* Ga4NP3 (R3m), Se substituting for P (site 2 of 3), 1 in 12: rMS-RPBEl (remark: doubtful: it includes the strain energy of another functional's geometry) substitutional energy 0.06 eV
* tetragonal Ag4MgY3 (P4/mmm), neutral vacancy on the Mg sublattice, 32-atom cell, from the pure elements: LDA (remark: doubtful: it includes the strain energy of another functional's geometry) ΔE_f 2.09 eV
* WPO4F (C2/c): HSE06 density of states within about 0.4 eV of the Fermi energy 0.126 states/eV per atom
* orthorhombic Al2BaPt2 (Cmme), substitutional Sn impurity at the Al site (4-fold site), 1 in 12: r2SCAN density of states within about 0.4 eV of the Fermi energy 0.513 states/eV per atom
* TaSn2S4Se2 (P-3m1), Pb substituting for Sn, 1 in 8: r²SCAN+D3(BJ) density of states within about 0.4 eV of the Fermi energy 0.257 states/eV per atom
* tetragonal CdS4SeZn4 (I-4m2), (100) face, 7.8 Å film: HSE06 valence band maximum below the vacuum level 6.51 eV
* La3Pd2CuIn3 (P31m), neutral In vacancy, 27-atom cell: HSE06 density of states within about 0.4 eV of the Fermi energy 0.483 states/eV per atom
* tetragonal Au2Mg3Pt (P4/mmm), (101) face, 12.1 Å film: HSE06 (remark: doubtful: it includes the strain energy of another functional's geometry) surface energy γ 1.22 J m-2
* Mo2P3As (Cm): LDA density of states within about 0.2 eV of the Fermi energy 0.174 states/eV per atom
* hexagonal MoS3TeV (P-6m2), substitutional W impurity at the Mo site (next to 6 S), 1 in 6: r²SCAN+D3(BJ) substitutional energy 0.18 eV
* rhombohedral Cl6In2KLa (R3), neutral vacancy on the Cl sublattice (site 1 of 2), 30-atom cell, from the pure elements: r²SCAN+rVV10 (remark: doubtful: it includes the strain energy of another functional's geometry) ΔE_f 4.29 eV
* Y5ScAsS5 (P1): vdW-DF2 calculated energy gap 0.00 eV
* monoclinic Br5Li3Tl2 (C2/m): r2SCAN average volume per atom 27.8 A^3/atom
* tetragonal CuNiP2Sr (I-4m2), substitutional Zn impurity at the Ni site, 1 in 5: LDA density of states within about 0.4 eV of the Fermi energy 0.310 states/eV per atom
* cubic CHfN3Zr3 (Pm-3m): r2SCAN a-axis lattice constant 4.602 Å
* monoclinic NbO12Ti5 (C2/m), neutral vacancy on the Ti sublattice (site 3 of 3), 36-atom cell, from the pure elements: PBEsol ΔE_f 9.52 eV
* monoclinic LaRhSi2 (P21/m), (010) face, 8.2 Å film: HSE06 WF 3.66 eV
* orthorhombic As3BiO4Se3 (Amm2): r2SCAN (remark: doubtful: the cell and its end members may not have kept one structure) alloy formation enthalpy from the Amm2 parent compounds Bi4Se3O4 and As4Se3O4 34.35 meV atom⁻¹
* tetragonal MnN (I4/m), (110) face, 15.8 Å film: LDA WF 5.65 eV
* orthorhombic CrV11 (Cmmm): SevenNet-l3i5 (machine-learned potential) minimum optical phonon frequency ω_min at the Γ point (imaginary modes negative) 96.66 cm⁻¹
* PbSnS2 (Pmmn), (100) surface, 6.2 Å film: PET-MAD-S 1.6 (machine-learned potential) surface energy γ 0.56 J m-2
* Ag2Mg3Rh, (101) thin film, about 9 Å thick (on the ordered crystal's own axes), with Cd for the outermost Ag: HSE06 (remark: doubtful) WF 3.55 eV
* monoclinic CsLiRbSb (P21/m): PBEsol average volume per atom 39.8 A^3/atom
* Ge3SiC4 (Pm), Ga substituting for Si, 1 in 4: PBEsol density of states within about 0.4 eV of the Fermi energy 0.236 states/eV per atom
* cubic MnPd7 (Fm-3m), neutral vacancy on the Pd sublattice (next to 12 Pd), 32-atom cell: PBEsol (remark: not the ground state) average outward relaxation of the first-neighbor shell around the defect -0.037 Å, largest displacement of a host atom 0.037 Å
* orthorhombic Ba5Se4Te (Immm): HSE06 calculated energy gap 2.58 eV
* SrAu6Ge (R-3m), (11-20) surface, 10.3 Å film: PBEsol density of states within about 0.2 eV of the Fermi energy 0.309 states/eV per atom
* tetragonal AgCoRu6 (P4/mmm), substitutional Cd impurity at the Ag site, 1 in 4: r²SCAN+SOC density of states within about 0.4 eV of the Fermi energy 1.248 states/eV per atom
* orthorhombic AlCoNbPt (F222): PBEsol aggregate shear-wave velocity V_S 2.263 km s⁻¹, Debye temperature from elastic wave velocities 313.8 K
* MgIrGe (P4/nmm), (100) surface, 10.2 Å film: HSE06 calculated energy gap 0.00 eV
* stibnite Sb2S3 (Pnma), sheet, 2 layers: LDA electron effective mass 0.25 mₑ
* Al2Se3 (P3m1), neutral Se vacancy (site 2 of 3), 45-atom cell: r²SCAN+D3(BJ) average outward relaxation of the first-neighbor shell around the defect -0.241 Å, largest displacement of a host atom 0.270 Å